Computed values

At the PET-OMat-S (machine-learned potential) level, Sr$_{2}$GaSiP (#11) (remark: without LO-TO splitting) shows a maximum zone-center phonon frequency (no LO-TO splitting) of 348 cm⁻¹.
At the PET-OMAD-S+D3(BJ) (machine-learned potential) level, C$_{8}$H$_{12}$Se$_{4}$ (#2) shows an average volume per atom of 10.5 Å³/atom.
According to r2SCAN meta-GGA, Ba$_{3}$In$_{2}$O$_{6}$ (barium indium oxide) (#139) (-0.75% [100] uniaxial strain) has a calculated direct band gap of 1.944 eV.
At the SOGGA11 level, the Y-Ni-Cu-Zn compound YNiCuZn (#160) (+2% [11$\bar{2}$0] uniaxial strain) shows a density of states within about 0.2 eV of the Fermi energy of 0.614 states/eV per atom, an average v$_{F}$ of 4.887 10⁵ m/s, an E$_{strained}$ − E$_{unstrained}$ of 1.891 meV atom⁻¹ and a uniaxial stress σ (positive in tension) of 1.902 GPa.